Crystal & Symmetry & Case & Functional & Result \\
\hline
(100) CaPd$_{2}$In$_{7}$ surface & I4/mmm & d$_{slab}$ = 4.6 Å & HSE12 & electronic DOS in a window of about ±0.2 eV centered on the Fermi energy 0.535 states/eV per atom \\
V4Pt5Pd & P4/mmm & - & mBEEF & ΔE$_{f}$ -0.65 eV atom⁻¹ \\